DFT results

transition-state theory with Eckart tunneling on PBE0-D3(BJ)//ωB97X-D3(BJ) run on the gas-phase reaction Mo(N(CH3)2)4 + C6H5OH → Mo(OC6H5)(N(CH3)2)3 + HN(CH3)2, second reactant: a molecular model of a phenolic hydroxyl; surface modeled: an oxidised carbon mask, or a resist (remark: not checked against measurements; overstated, as the saddle lies below the reactants) finished: log10 of the high-pressure-limit rate constant (cm³ molecule⁻¹ s⁻¹) at 100 °C = -14.0, log10 of the high-pressure-limit rate constant (cm³ molecule⁻¹ s⁻¹) at 200 °C = -14.4, log10 of the high-pressure-limit rate constant (cm³ molecule⁻¹ s⁻¹) at 300 °C = -14.6, log10 of the high-pressure-limit rate constant (cm³ molecule⁻¹ s⁻¹) at 400 °C = -14.7
PBEsol run on otherwise H-covered Si(111), band of the Si-H stretch of SiH bonded to two Cl and Si (one mode per cell) at the reacting site after the step SiHCl3(g) → SiHCl2* + Cl* (at two neighbouring top atoms (bare Si and bare Si)), 1.2 nm² cell (remark: the product may have lower forms) finished: harmonic frequency ω = 2146 1/cm
r2SCAN run on Mo3Si [Pm-3n], Cr migration by the vacancy mechanism, on Mo's site, paired with a vacancy of Mo (remark: not checked against measurements; activation energies built on it missed their lab check) finished: activation energy for migration in three dimensions = 2.67 eV, highest saddle-point energy for solute jumps, relative to the most stable solute–vacancy pair = 2.45 eV
r2SCAN run on amorphous Ga-Zn-O with Ga:Zn = 5:1, Ga atom (with a share of the trapped electrons; neighbours O at 1.85, 1.87 and 1.96 Å; nearest metal Zn at 2.64 Å; 1.7 Å from the defect) at an O vacancy (charge 0; the missing O was bonded to 2 Ga and 1 Zn; nearest metals Zn at 1.6 Å, Ga at 1.7 Å, Ga at 1.7 Å, Ga at 3.2 Å and Ga at 3.7 Å) (remark: not checked against measurements; a learned potential made the glass; with the core hole its sign may differ) finished: initial-state Ga 1s binding energy relative to the average for gallium in the defect-free film = 0.58 eV, initial-state Ga 1s core-level shift (CLS) from the same atom's binding energy in the pristine structure = 0.35 eV
r2SCAN run on amorphous 1:3:6 indium-gallium-zinc oxide, O atom (bonded to 1 In, 1 Ga and 1 Zn at 1.84 to 2.16 Å), quenched, defect-free, sample ID 7 (remark: such values missed their lab check; a learned potential made the glass) finished: C_Q(¹⁷O) = 5.14 MHz, quadrupole asymmetry parameter η = 0.62
r2SCAN run on wurtzite ZnO with Na on 16.7% of the cation sites and In on 16.7% of the cation sites, stress-free, one quasi-random Zn32Na8In8O48 cell (remark: not checked against measurements; the gap is narrow, which makes responses unsure) finished: ε⊥(0) relative to c at fixed strain = 9.89, static relative permittivity εr along c at constant strain = 10.92
r²SCAN on r²SCAN+rVV10 geometries run on a-Al2O3 with OH coverage of 7.2 nm⁻², C atom (in a molecule with no bond to the surface; bonded to H, N and 2 C; one of 2 alike) of intact adsorbed SiH3(NiPr2), adsorbed at a surface density of 0.90 × 10¹⁴ per cm² (remark: one small patch, and a learned potential made the glass; the surface is metastable, as it has a lower form) finished: ground-state partial charge on C from Bader analysis = 0.34 e, q_Bader(C) with the core hole (hole charge included) = -0.73 e, change in adsorbate Bader electron population from the ground state to the core-hole state (overestimates electron transfer) = 0.07, highest minus lowest initial-state C 1s core-level shift (CLS) among like atoms = 0.05 eV
rev-vdW-DF2 run on α-cristobalite SiO2(101) surface with 4.9 single silanol groups per nm², band of the free O-H stretch of hydrogen-bonded OH2 bonded to Mg (one mode per cell) at the reacting site before the step Mg-O-H* + Hf(NMe2)4 → Mg-O-Hf(NMe2)3* + HNMe2 (earlier: MgCp2 binds at O-H and loses Cp as CpH, then H2O replaces the grafted group's Cp with OH, releasing CpH), cell area 1.6 nm² (remark: such values missed their lab check in r2SCAN+rVV10; other bonds also changed, which the equation doesn't show) finished: harmonic frequency ω = 3709 1/cm
r2SCAN run on amorphous 2:1:3 indium-gallium-zinc oxide, O atom (bonded to 2 In, 1 Ga and 1 Zn; 3.90 Å from the defect) at interstitial H (charge -1; as H on metal; nearest metals Ga at 1.6 Å, In at 2.1 Å, In at 2.9 Å, Zn at 3.4 Å and Ga at 3.7 Å) (remark: not checked against measurements; a learned potential made the glass; usually not the lowest form at this charge; includes a lasting rearrangement of the glass; without the cell's charged background, about 0.2 eV higher per unit of positive charge; with the core hole its sign may differ) finished: initial-state O 1s binding energy relative to the average for oxygen in the defect-free film = -0.34 eV, initial-state O 1s core-level shift (CLS) from the same atom's binding energy in the pristine structure = -0.04 eV
harmonic transition-state theory on rev-vdW-DF2 run on elementary step *PF → *F + *P on the Co/Si-terminated (110) surface of CoSi2 (remark: this method missed its lab check on barriers) finished: log10 k_fwd (s⁻¹) at 200 °C = 8.7, log10 k_fwd (s⁻¹) at 300 °C = 9.4, log10 k_fwd (s⁻¹) at 400 °C = 9.8, base-10 logarithm of the per-site reverse rate constant in s⁻¹ at 300 °C and unit coverages = -1.0
r²SCAN with half a core hole run on amorphous 3:2:1 indium-gallium-zinc oxide, O atom (neighbours Ga at 1.90 Å (which has 4 O), In at 2.28 Å (5 O), In at 2.34 Å (6 O), In at 2.35 Å (5 O); 2.48 Å from the defect) at an O vacancy (charge 0; the missing O was bonded to 4 In; nearest metals In at 1.7 Å, In at 2.1 Å, In at 2.1 Å, In at 2.3 Å and Ga at 3.3 Å), broadening width 1 eV, energies corrected to reproduce the experimental peak in ZnO (remark: such values missed their lab check; a learned potential made the glass) finished: rising-edge energy at 0.25 Mb in the O K-edge absorption spectrum = 530.95 eV, centroid energy of the O K-edge absorption spectrum between 528 and 548 eV = 538.16 eV, X-ray absorption peak energy Ep (O K edge, 1st of 2 peaks) = 534.0 eV, energy of the 2nd of 2 peaks in the O K-edge XANES = 537.3 eV
PBEsol ΔSCF on HSE06 geometries run on (110) silicon with HfO2 over an interlayer of SiO2, O atom (bonded to 1 Si at 1.63 Å and 1 Hf at 1.91 Å with an angle of 163°; 5.1 Å from the defect's centre; at the SiO2/HfO2 interface nearest the channel's lower face) at interstitial H (charge -1; 0.6 Å into the amorphous SiO2 from the SiO2/HfO2 interface nearest the channel's lower face) in a stack (remark: atoms' shifts narrowly missed their lab check; one small model of the interface) finished: O 1s binding energy shift with respect to the same atom without the defect = -0.15 eV, initial-state contribution to the O 1s core-level shift relative to the same atom without the defect = -0.15 eV, core-hole screening contribution to the O 1s shift with respect to the same atom in the absence of the defect = 0.00 eV